Simulation summary

Formula & Space group & Case & Method & Remark & Result \\
\hline
MnRhAsO & Pmmn & AFM ↑↓↑↓ & DFT-HSE06 & - & largest spin moment on one atom 4.301 μB \\
Ag3Hg2In3Se8 & P-4 & - & DFT (LDA) & doubtful: it includes the strain energy of another functional's geometry & formation energy -0.29 eV per atom \\
Cr$_8$Ir & I4/mmm & -3% [001] uniaxial strain & MVS & - & density of states within about 0.2 eV of the Fermi level 0.974 states/eV per atom \\
Ba2TcS4 & I4/mmm, tetragonal & - & DFT-r2SCAN & - & formation energy -1.54 eV per atom \\
SrMgAg$_2$In$_2$ & P$\bar{3}$m1 & under biaxial strain of +1% in the (0001) plane & DFT-PBEsol & - & volume 24.4 Å³ per atom \\
Mg4CdZnS6 & P2/m & - & BLYP & - & mean electron effective mass 0.31 electron masses \\
stannite-type Cu$_2$CdSnTe$_4$ & - & +2.4% biaxial (110) strain at constant perpendicular cell length & BEEF-vdW & - & energy relative to the unstrained cell 9.541 meV/atom; mean in-plane stress, positive in tension 1.924 GPa \\
InGaSe2 & Imma & - & r²SCAN-L & doubtful: it includes the strain energy of another functional's geometry & energy relative to the P4/mmm order -9.995 meV/atom \\
Cs$_2$TcF$_6$ & P$\bar{3}$m1 & strained +1.5% in shear between [1$\bar{1}$00] and [0001] & DFT-r2SCAN & - & mean distance to the nearest neighbour 2.202 Å; shortest distance from Tc to its first shell of neighbours 1.946 Å; longest distance from Tc to its first shell of neighbours 1.946 Å \\
C20H14F4O4 & P-1 & - & CHGNet 0.3.0+D3(BJ) (machine-learned potential) & doubtful: it relaxed to a cell whose proportions differ from the given one's by over 8%; without LO-TO splitting & highest zone-center phonon frequency 3356 cm⁻¹ \\
ordered CuTe$_{0.5}$S$_{0.5}$ & Cmc2$_1$ & - & optPBE-vdW & - & formation energy -0.08 eV per atom \\
Li$_2$SnBr$_6$ & P$\bar{3}$1m & - & rev-vdW-DF2 & - & elastic constant C33 22.12 GPa; elastic constant C44 3.51 GPa; Poisson's ratio (Hill average) 0.272 \\